Simulation summary

Q: What does HSE06 on r2SCAN geometries give for an O atom (bonded to 1 In, 1 Ga and 1 Zn; 3.96 Å from the defect) at interstitial H (charge -1; as H on metal; nearest metals Zn at 1.7 Å, Zn at 1.8 Å, Ga at 3.0 Å, Ga at 3.0 Å and Zn at 3.2 Å) in InGaZnO4 in the amorphous phase (remark: such values missed their lab check; a learned potential made the glass; usually not the lowest form at this charge)?
A: The ¹⁷O quadrupolar coupling constant C_Q is 3.56 MHz.

Task: estimate the r2SCAN+rVV10 result for SrTiO3 (perovskite, 4 f.u. cell, 3 Ba in place of Sr) (lowest arrangement found, (001) film clamped to the lattice of SrVO3, space group P4mm) (remark: not checked against measurements; functionals give different forms of the perovskite cell; for one orientation of the dopants).
Answer: Sr effective coordination number 10.6, maximum displacement of strontium atoms from their ideal sites 0.29 angstrom, average Ti–ligand bond length 1.899 angstrom, length of the shortest bond to any titanium atom 1.802 angstrom, Ti effective coordination number 5 and maximum displacement of titanium atoms from their ideal sites 0.32 angstrom

Task: estimate the HSE06-D3(BJ)//r2SCAN+rVV10 result for the reaction O-[C3H9Si]* + MoO2Cl2 → O-MoOCl2(O[C3H9Si])* at a full inhibitor layer of hexamethyldisilazane (bound by SiMe3(NHSiMe3) + H* → SiC3H9* + SiC3H11N; 2.8 per nm²) on a-SiO2 (4.1 OH/nm²) (cell footprint 1.45 nm²) (remark: not checked against measurements; one patch of a glass that a learned potential made; the slab has a lower form).
Answer: apparent activation energy relative to the separated reactants 1.06 eV, E_TS − E_IS, with the adsorbed state as initial state (IS) 1.61 eV and energy of the adsorbed products relative to the separated reactants -0.41 eV

Task: estimate the spin-polarized r2SCAN+rVV10 on geometries relaxed without spin result for a shorted capacitor of polar (Pca21) Hf0.5Zr0.5O2 (001) between CoAl(110) electrodes (8 cation planes thick, ordered alloy, CsCl-type CoAl strained to fit the film, abrupt single-domain model, polarization counted from cubic fluorite) (remark: the same calculation in r2SCAN+rVV10 missed its lab check; the electrode is strained by up to 6.9%; sensitive to spin; includes any change in the interface's bonding).
Answer: change in the interfacial barrier E_C − E_F on ferroelectric switching (P away from minus toward the electrode) -0.95 eV

Task: estimate the r²SCAN result for a Zn atom (bonded to 4 O; 2.67 Å from the defect) at an O vacancy holding one H (charge -1; as H on metal; the missing O was bonded to 1 In, 1 Ga and 1 Zn; nearest metals Zn at 1.5 Å, Ga at 1.6 Å, In at 2.4 Å, Ga at 3.1 Å and Zn at 3.3 Å) in In-Ga-Zn oxide (amorphous, 1:3:2 metal atomic ratio) (remark: such values missed their lab check; a learned potential made the glass; the structure isn't a minimum in HSE06; metals trap two of the electrons, and in HSE06 such forms are almost never as stable as charge +1).
Answer: C_Q (e²qQ/h) of ⁶⁷Zn -12.0 MHz and asymmetry η_Q of the quadrupole coupling tensor 0.60

Q: What does r2SCAN+rVV10 give for a surface Si atom (bonded to 3 Si, and to Cl of the adsorbate; 1.5 Å below the adsorbate-free surface's top heavy atom) beside reacted SiHCl3 (split into Cl2FHSi (with F from the slab, with no bond to the surface) and Cl (on Si)) on Si(100)-(2×1) with the dangling bond of every dimer atom saturated by one F (adsorbate coverage of 0.85 per nm²) (remark: other products may be lower)?
A: The length of the shortest silicon–silicon bond is 2.35 angstrom, the longest Si-Si bond distance is 2.41 angstrom and the d(Si–Cl_ads) is 2.05 angstrom.

Task: estimate the transition-state theory on r2SCAN+rVV10 result for the reaction [C6H17N2Si]* + Ru(cymene)(chd) → [C6H17N2Si]Ru(cymene)* + chd (Ru(cymene)(chd) = (1,3-cyclohexadiene)(p-cymene)ruthenium) at a full inhibitor layer of bis(dimethylamino)dimethylsilane (bound by SiMe2(NMe2)2 → SiC6H17N2* + ½ H2; 1.9 per nm²) on Ru (0001), bare (supercell area 1.57 nm², p_gas = 10 Pa) (remark: not checked against measurements; no saddle was found; the products lie above the transition state; with estimated vibrations).
Answer: log10 of the site-normalized net reaction rate in s⁻¹ at 150 °C, with competing channels neglected -31.9, log10 of the site-normalized net reaction rate in s⁻¹ at 250 °C, with competing channels neglected -25.8 and log10 of the site-normalized net reaction rate in s⁻¹ at 350 °C, with competing channels neglected -21.7

Q: What does ωB97M-V/C-PCM//B3LYP-D4 give for hydrolytic Si–Ge cleavage facilitated by aqueous F⁻ in a Si(GeH3)(OH)2-GeH3 cluster representing SiGe (microsolvated by 3 additional H2O, c(etchant) = 1 mol/L, direct path without an adduct) (remark: this method missed its lab check; ωB97M-V's barriers for Ge and SiGe are far above those from measured etch rates)?
A: The activation free energy at 25 °C (largest rise from the reactants or any earlier minimum) is 50.8 kJ mol⁻¹ and the log10(k_Eyring/s⁻¹) per bond at 25 °C with 1 mol/L etchant is 3.9.

Task: estimate the ωB97M-V//ωB97X-D3(BJ) result for the gas-phase ion-pair formation e⁻ + Hf(OMe)4(AsH3) → Hf(OMe)3(AsH3)⁺ + OCH3⁻ + e⁻ (remark: not checked against measurements).
Answer: minimum energy thermochemically required for the reaction at 0 K 8.12 eV

Q: What does PBE0-D3(BJ)/SMD//B3LYP-D4 give for Si-N bond scission by aqueous H3PO4 in Si(NH2)F2-NH2 (a model cluster for Si3N4) (3 additional explicit water molecules, 1 M etchant, associative mechanism) (remark: this method missed its lab check; the change with temperature is unreliable; ωB97M-V's Si-N barriers are far below those from measured etch rates)?
A: The log10(k_Eyring/s⁻¹) per bond at 80 °C with 1 mol/L etchant is 4.5 and the log10(k_Eyring/s⁻¹) per bond at 160 °C with 1 mol/L etchant is 6.3.

Task: estimate the LDA on r2SCAN geometries result for slip by 1/2[1-10] on the (111) plane in BN (F-43m, No. 216) (on the shuffle plane, electron density n_e = 10×10²⁰ /cm³ (free carriers)) (remark: not checked against measurements).
Answer: γ_us (normal relaxation only) 6788 mJ/m²

Q: What does r2SCAN+rVV10 give for pentakis(dimethylamido)tantalum adsorbed on a full inhibitor layer of (dimethylamino)trimethylsilane (bound by SiMe3(NMe2) → SiC5H14N* + ½ H2; 2.0 per nm²) on W (110), bare (cell footprint 1.48 nm²)?
A: The shortest H···H distance between the molecule and an inhibitor is 2.12 angstrom, the height of the precursor Ta atom above the topmost heavy atom of the undisturbed layer is 3.1 angstrom and the net Bader charge on the adsorbed molecule is 0.00 e.

Q: What does ωB97X-D3(BJ) give for gaseous CoO2⁻ (quintet, anion of: cobalt dioxide)?
A: The r(Co-O) (center to ligand) is 1.672 angstrom and the oxygen–cobalt–oxygen angle is 180 degrees.

Q: What does rev-vdW-DF2 give for the reaction Mo((CH3)3CN)(N(CH3)2)* → Mo((CH3)3CN)* + N(CH3)2* on Si-terminated Mo5Si3(110) (remark: this method puts whole depositions too far uphill; a ligand is bound by another atom than usual)?
A: The ΔE_r (each adsorbed species calculated separately) is -0.05 eV.

Q: What does ωB97X-D3(BJ) give for gaseous AlMe(NH2)2⁺ (doublet, cation of: diamido(methyl)aluminium)?
A: The Hirshfeld charge on Al is 0.73 e, the total Hirshfeld charge of the methyl group is -0.06 e, the min. Hirshfeld charge, single NH2 ligand is -0.05 e, the max. Hirshfeld charge per NH2 ligand is 0.38 e, the Hirshfeld N_α − N_β for the Al atom is 0.02 and the methyl Hirshfeld spin population is 0.00.

Q: What does r²SCAN give for an O atom (bonded to 3 Ga and 1 Zn; 1.98 Å from the defect) at an O vacancy holding one H (charge +1; as H on metal; the missing O was bonded to 3 Ga; nearest metals Ga at 1.8 Å, Ga at 2.0 Å, Ga at 2.0 Å, Zn at 3.2 Å and Ga at 3.4 Å) in amorphous Ga-Zn-O with Ga:Zn = 5:1 (remark: such values missed their lab check; a learned potential made the glass; includes a lasting rearrangement of the glass)?
A: The ¹⁷O quadrupolar coupling constant C_Q is 2.03 MHz and the asymmetry η_Q of the quadrupole coupling tensor is 0.76.